DFT results

When gaseous Zr(NHMe)4 is calculated with PBE0-D3(BJ), the shortest Zr-N bond length (center to ligand) is 2.043 Å, the longest center-to-ligand Zr-N distance is 2.054 Å, the IAO atomic charge at the Zr center is 1.44 e and the Bader charge of the central Zr atom is 2.43 e. We ran PBE0-D3(BJ) on gaseous Zr(NiPr2)4 and found that its shortest Zr-N bond length (center to ligand) is 2.074 Å, its longest center-to-ligand Zr-N distance is 2.088 Å, its IAO atomic charge at the Zr center is 1.36 e and its Bader charge of the central Zr atom is 2.40 e. When gaseous Zr(NMe2)4⁺ (doublet, cation of: tetrakis(dimethylamido)zirconium (TDMAZ)) is calculated with ωB97X-D3(BJ), the shortest center-to-ligand Zr-N distance is 2.004 Å, the longest centre–ligand distance r_max(Zr–N) is 2.281 Å, the smallest N–Zr–N valence angle is 102 ° and the maximum N-Zr-N angle is 115 °.